First-principles data

mBEEF predicts that tetragonal PbZrHf2O8 (P-42m, tetragonal) has an E_onset (α = 10 μm⁻¹) of 3.288 eV, a reflectivity R(λ = 589 nm) of 17.23 %, a n at 589 nm of 2.419, an optical constant k at λ = 589 nm of 0.000, a n at 193 nm of 2.583 and an optical constant k at λ = 193 nm of 0.846.